Crystal & Symmetry & Method & Lowest optical vibration at Γ [cm⁻¹] & Highest vibration at Γ, with the longitudinal shift [cm⁻¹] \\
\hline
TlC2O2 & C2/m & r2SCAN+rVV10 & 14 & 1792 \\